Computed values

We ran GGA-PBEsol on Al$_2$Ga$_2$Sr(0 1 0) (space group Imm2, orthorhombic) (8.9 Å thick) and found that its density of states within about 0.2 eV of the Fermi level is 0.439 states/eV per atom.
We ran LDA on the (010) surface of Ni2GeSi (space group P21/m) (10.1 Å film) and found that its density of states within about 0.2 eV of the Fermi level is 0.365 states/eV per atom.